DFT results

Within BEEF-vdW on rev-vdW-DF2 geometries, an ordered monolayer of the alkyne C20H38 (R-C≡CH → RCC* + ½ H2, R = octadecyl) on clean Au(111) single-crystal surface (3.92 molecules/nm², 2 per cell) (remark: this kind of calculation missed its lab check; such changes were mostly too negative; without the herringbone reconstruction) is found to have a work-function modification Δϕ due to the coating of -1.76 eV.

An ordered monolayer of the carboxylic acid C13H26O2 (R-COOH → RCOO* + ½ H2, R = dodecyl) on clean W(110) single-crystal surface (3.54 molecules/nm², 1 per cell) was studied in r2SCAN+rVV10 on rev-vdW-DF2 geometries (remark: this kind of calculation missed its lab check; such changes were mostly too negative; a carboxylate has bent over, and binds through its carbon too; a packing with broken molecules is lower, so the layer may not last), where its work-function modification Δϕ due to the coating equals -1.19 eV.

An ordered monolayer of the silanetriol C8H20O3Si (O-H* + R-Si(OH)3 → O-Si(OH)2R* + H2O, R = octyl) on OH-terminated α-Al2O3(0001) with a bridging OH density of 15.3 nm⁻² (3.41 molecules/nm², 2 per cell) was studied in BEEF-vdW on rev-vdW-DF2 geometries (remark: this kind of calculation missed its lab check; such changes were mostly too negative; the silanes aren't cross-linked), where its ΔΦ (vacuum level shift, no band bending) equals 1.56 eV.

An ordered monolayer of the alcohol C4H10O (R-OH → RO* + ½ H2, R = butyl) on clean Ru(0001) single-crystal surface (3.97 molecules/nm², 1 per cell) was studied in rev-vdW-DF2 (remark: this kind of calculation missed its lab check; such changes were mostly too negative), where its work-function modification Δϕ due to the coating equals -1.96 eV.

An ordered monolayer of the phosphonic acid C18H39O3P (R-PO(OH)2 → RPO3H* + ½ H2, R = octadecyl) on bare Ag(111) (3.97 molecules per nm², 2 per cell) was studied in optB88-vdW on rev-vdW-DF2 geometries (remark: this kind of calculation missed its lab check; such changes were mostly too negative; noisy by about 0.05 eV), where its work-function modification Δϕ due to the coating equals -0.57 eV.

An ordered monolayer of the aminosilane C14H16F17NSi (O-H* + R-SiMe2(NMe2) → O-SiMe2R* + HNMe2, R = 1H,1H,2H,2H-perfluorodecyl) on α-quartz SiO2(0001) with 9.7 geminal silanols per nm² (1.95 molecules per nm², 2 per cell) was studied in BEEF-vdW on rev-vdW-DF2 geometries (remark: this kind of calculation missed its lab check; such changes were mostly too negative), where its ΔΦ (vacuum level shift, no band bending) equals -0.21 eV.

An ordered monolayer of the thiol C18H38S (R-SH → RS* + H*, R = octadecyl, H* on a surface anion) on clean TiO2 anatase (101) (2.58 molecules/nm², 1 per cell) was studied in BEEF-vdW on rev-vdW-DF2 geometries (remark: this kind of calculation missed its lab check; such changes were mostly too negative; protons moved, so the layer isn't quite the equation's product), where its ΔΦ (vacuum level shift, no band bending) equals -1.30 eV.

Within BEEF-vdW on rev-vdW-DF2 geometries, an ordered monolayer of the alkyne C20H38 (R-C≡CH → RCC* + ½ H2, R = octadecyl) on clean Cu(111) single-crystal surface (5.21 molecules/nm², 2 per cell) (remark: this kind of calculation missed its lab check; such changes were mostly too negative) is found to have a work-function modification Δϕ due to the coating of -1.79 eV.

An ordered monolayer of the phosphonic acid C8H19O3P (R-PO(OH)2 → RPO3H* + H*, R = octyl, H* on a surface anion) on bare monoclinic HfO2(001) (3.79 molecules per nm², 1 per cell) was studied in BEEF-vdW on rev-vdW-DF2 geometries (remark: this kind of calculation missed its lab check; such changes were mostly too negative), where its ΔΦ (vacuum level shift, no band bending) equals -1.46 eV.

Within BEEF-vdW on rev-vdW-DF2 geometries, an ordered monolayer of the alkyne C8H6 (Si-H* + R-C≡CH → Si-CH=CHR*, R = phenyl) on H–Si(111) (one H on each surface Si) (5.21 molecules/nm², 2 per cell) (remark: this kind of calculation missed its lab check; such changes were mostly too negative) is found to have a ΔΦ (vacuum level shift, no band bending) of -1.17 eV.

Within BEEF-vdW on rev-vdW-DF2 geometries, an ordered monolayer of the phosphonic acid C8H19O3P (R-PO(OH)2 → RPO3* + H2, R = octyl) on uncoated TiN(100) substrate (3.2 molecules/nm², 2 per cell) (remark: this kind of calculation missed its lab check; such changes were mostly too negative) is found to have a work-function modification Δϕ due to the coating of 0.90 eV.

An ordered monolayer of the thiol C11H22S (R-SH → RS* + ½ H2, R = undec-10-enyl) on bare Mo(110) (3.58 molecules per nm², 1 per cell) was studied in optB88-vdW on rev-vdW-DF2 geometries (remark: this kind of calculation missed its lab check; such changes were mostly too negative; noisy by about 0.05 eV), where its work-function modification Δϕ due to the coating equals -1.30 eV.

An ordered monolayer of the amine C8H19N (R-NH2 → RNH2*, R = octyl) on pristine m-ZrO2(-111) (4.51 molecules/nm², 2 per cell) was studied in r2SCAN+rVV10 on rev-vdW-DF2 geometries (remark: this kind of calculation missed its lab check; such changes were mostly too negative), where its ΔΦ (vacuum level shift, no band bending) equals -2.48 eV.

An ordered monolayer of the phosphonic acid C8H19O3P (R-PO(OH)2 → RPO3* + H2, R = octyl) on clean Co(0001) single-crystal surface (3.81 molecules/nm², 1 per cell) was studied in BEEF-vdW on rev-vdW-DF2 geometries (remark: this kind of calculation missed its lab check; such changes were mostly too negative), where its work-function modification Δϕ due to the coating equals -0.61 eV.

Within rev-vdW-DF2, an ordered monolayer of the phosphonic acid C6H2F5O3P (R-PO(OH)2 → RPO3H* + H*, R = pentafluorophenyl, H* on a surface anion) on uncoated Cu2O(111) substrate (3.23 molecules/nm², 2 per cell) (remark: this kind of calculation missed its lab check; such changes were mostly too negative; a non-stoichiometric surface may be more stable; includes a rearrangement of the surface) is found to have a ΔΦ (vacuum level shift, no band bending) of 0.56 eV.

Within r2SCAN+rVV10 on rev-vdW-DF2 geometries, an ordered monolayer of the thiol C12H26S (R-SH → RS* + H*, R = dodecyl, H* on a surface anion) on pristine m-WO3(001) (1.84 molecules/nm², 1 per cell) (remark: this kind of calculation missed its lab check; such changes were mostly too negative; protons moved, so the layer isn't quite the equation's product) is found to have a ΔΦ (vacuum level shift, no band bending) of -1.21 eV.